Task: estimate the harmonic transition-state theory on RPBE//rev-vdW-DF2 result for dissociation of adsorbed O2 into 2 adsorbed O atoms on Rh(211) at an O precoverage of 16.9 nm⁻² (periodic surface cell of 1.07 square nanometres) (remark: the surface itself rearranges; an adsorbed state may be short-lived; the layer has a lower arrangement that the search missed; may include a further rebuilding of the surface; the layer is metastable; the products may have a lower form, or attract).
Answer: log10 of the backward rate constant in s⁻¹ (300 °C, per site at unit coverages) 4.6

Q: What does harmonic transition-state theory on optB88-vdW//rev-vdW-DF2 give for MoBr4* + Si* → MoBr3* + SiBr* on Si-terminated tetragonal MoSi2(112) (remark: the same calculation in rev-vdW-DF2 missed its lab check on barriers; the surface itself rearranges; a lower path, on which other bonds change too, may exist)?
A: The log10 of the backward rate constant in s⁻¹ (300 °C, per site at unit coverages) is -6.4.

Task: estimate the harmonic transition-state theory on RPBE//rev-vdW-DF2 result for the reaction Ru(acac)2(CO)2* → Ru(CH3C(O)CHC(CH2)O)(acac)(CO)2* + H* on Ru(0001) precovered with 15.7 Si per nm² (1.59 nm² cell, acac: acetylacetonate) (remark: an adsorbed state may be short-lived; the search may have missed a lower arrangement of the layer; the barrier may be too low, as DFT didn't follow the whole path).
Answer: log10 of the backward rate constant in s⁻¹ (300 °C, per site at unit coverages) 0.2

Q: What does harmonic transition-state theory on r²SCAN+rVV10//rev-vdW-DF2 give for the bond scission of adsorbed MoO2I2 that gives MoOI2* and O* on molybdenum (321) (remark: the same calculation in rev-vdW-DF2 missed its lab check on barriers; a bond is so stretched that an adsorbate may be little more than its pieces; it probably has a faster way to split; further bonds break past the saddle)?
A: The log10 of the backward rate constant in s⁻¹ (300 °C, per site at unit coverages) is 4.1.